decomposition of surface-bound CH₃CH(CH₃)OH to surface-bound CH₃CH(CH₃)O and H on Mo(110) with 2.7 coadsorbed CH₂CHCH₂ per nm², 1.12 nm² cell; harmonic transition-state theory on rev-vdW-DF2 (remark: this method missed its lab check on clean surfaces' barriers; the barrier may be too high, as the path starts above the reactants' lowest state; any barrier to entering the layer is left out; may be too fast, as any rise to the separated fragments isn't counted); log10(reaction probability per collision from the gas) at 300 °C, site blocking by the layer ignored: -1.1
reaction Ru(tmm)(CO)3* → Ru(CO)3* + tmm* on Ru(0001) precovered with 7.5 CO per nm², 1.59 nm² cell, tmm: trimethylenemethane; harmonic transition-state theory on RPBE//rev-vdW-DF2 (remark: a lower path may have been missed; only an estimate, as no saddle converged; may be too fast, as any rise to the separated fragments isn't counted); log10(reaction probability per collision from the gas) at 300 °C, site blocking by the layer ignored: -30.1